Computed values

tetragonal Sr2ReO4(001) surface (space group #139) | r²SCAN | ionisation energy: 1.71 eV
orthorhombic Mn3Pd(211) surface (space group #59) | r²SCAN | E_surf: 1.63 J m-2
tetragonal Co2PtS3 (space group #115) | r2SCAN+rVV10 | density: 6.38 g/cm³ | decomposition energy (negative if stable): 24 meV/atom | atomization energy per atom: 4.71 eV per atom
rhombohedral La2CuAlO6 (space group #148) | r2SCAN+U | maximum local magnetic moment: 1.02 μB | saturation magnetization: 0.00 T | magnetic energy difference ΔE = E_other − EFM (lowest-energy other order): -14 meV per magnetic atom
monoclinic MoNi2Si2 (space group #15) | r²SCAN | density: 7.31 g/cm³ | decomposition energy (negative if stable): 126 meV/atom | atomization energy per atom: 5.24 eV per atom | DOS at the Fermi level: 0.45 per eV per atom
Mn2GeTaSe6 (space group R-3) | r2SCAN+rVV10 | net magnetization: 0.00 Bohr magnetons per atom
orthorhombic BaSr3Pt5 (space group #57) | r²SCAN | volume per atom: 25.7 Å³ per atom
triclinic CaRuSb2Te6 (space group #2) | r²SCAN | density: 5.77 g/cm³ | decomposition energy (negative if stable): 251 meV/atom | atomization energy per atom: 3.03 eV per atom
HfTiTa4Nb4Se16 (space group P3m1) | optB88-vdW | calculated bandgap: 0.00 eV
VBN2 (space group P63mc) | r²SCAN | modulus of elasticity in shear: 254 GPa | Young's modulus: 606 GPa
monoclinic HgBeO2 (space group #4) | r2SCAN+rVV10 | density: 8.19 g/cm³ | decomposition energy (negative if stable): 149 meV/atom | atomization energy per atom: 4.17 eV per atom
monoclinic TiMo4Ga2 (space group #10) | r²SCAN | density: 8.91 g/cm³ | decomposition energy (negative if stable): 34 meV/atom | atomization energy per atom: 4.94 eV per atom | DOS at the Fermi level: 0.48 per eV per atom
tetragonal Co4Ni4Pd (space group #139) | r²SCAN | calculated bandgap: 0.00 eV
trigonal CuGe2Sb2 (space group #164) | r2SCAN+rVV10 | density: 6.54 g/cm³ | decomposition energy (negative if stable): 41 meV/atom | atomization energy per atom: 3.53 eV per atom | DOS at the Fermi level: 0.23 per eV per atom
monoclinic Ca4MgFe8O17 (space group #5) | r2SCAN+U | density: 4.23 g/cm³ | decomposition energy (negative if stable): 17 meV/atom
Ta5B3 (space group Cmcm) | r²SCAN | formation energy: -0.67 eV per atom